DFT results

Zr3Cu4Ge2 [P-62m] was studied in PBEsol, quasi-harmonic to first order, where its average linear thermal expansion coefficient from 300 to 1000 K calculated with PBEsol equals 10.9 ppm/°C, its PBEsol coefficient of linear thermal expansion (CLTE) at room temperature, averaged over the three axes equals 10.4 ppm/°C and its Grüneisen γ (PBEsol, 300 K) equals 1.81. BaTa₂O₆ [Pbam] was studied in PBEsol, quasi-harmonic to first order, where its average linear thermal expansion coefficient from 300 to 1000 K calculated with PBEsol equals 8.3 ppm/°C, its PBEsol coefficient of linear thermal expansion (CLTE) at room temperature, averaged over the three axes equals 7.3 ppm/°C, its Grüneisen γ (PBEsol, 300 K) equals 1.09 and its α_V B_T (300 K, PBEsol) equals 2.56 MPa/K.